First-principles data

PBEsol predicts that a neutral H interstitial in TiTaSi4 (Amm2) (30-atom cell) has a D(E) averaged from about 0.4 eV below to about 0.4 eV above EF of 0.425 states/eV per atom.
PBE+D3(BJ) predicts that BiSbTe3 (R3m, no. 160) has a calculated HOMO-LUMO energy gap ΔEHL of 0.080 eV.
PBE predicts that a neutral Zr-on-Hf antisite in HfZrMo4 (F-43m) (24-atom cell) has a D(E) averaged from about 0.4 eV below to about 0.4 eV above EF of 0.620 states/eV per atom.
In the lab, BP (cubic, F-43m) shows a formation enthalpy of -29 kcal/mol (295 K, from violet phosphorus). rev-vdW-DF2 predicts that BP (P6_3/mmc, no. 194) has an E_form of -0.02 eV per atom.
LDA gives the (010) surface of thenardite (Na2SO4) (Fddd) (12.2 Å film) an IP of 6.75 eV.
PET-OMAD-S (machine-learned potential) gives ZrSiC2 (P6_3mc, no. 186) an elastic stiffness c44 of 27.91 GPa.
PBEsol gives a (101) slab of Ni2SrAs2 (I4/mmm, no. 139) (7.6 Å slab) a work function of 4.43 eV.
PBEsol predicts that Au4In4SnSb3 (Amm2) (remark: doubtful) has a ΔH_mix relative to AuInSn (Amm2) and AuInSb (Amm2) of 2.145 meV/atom.
PBE gives a (001) slab of C54 TiSi2 (Fddd, no. 70) (4.3 Å slab) a D(E) averaged from about 0.2 eV below to about 0.2 eV above EF of 0.780 states/eV per atom.
r2SCAN predicts that substitutional Ba on the Cs site in AgCsF3 (I4/mcm, no. 140) (substituted fraction x = 1/6) has a D(E) averaged from about 0.4 eV below to about 0.4 eV above EF of 0.289 states/eV per atom.
PBE gives the neutral Te vacancy (site 4 of 6) in a sheet of BiSb3Te6 (20-atom cell, μi = μi(pure element)) (remark: doubtful: it includes the strain energy of another functional's geometry) an E_f of 1.55 eV.
LDA predicts that a (100) slab of D022 Al3Ti (9.6 Å slab) (remark: doubtful: it includes the strain energy of another functional's geometry) has a specific surface energy of 2.10 J/m^2.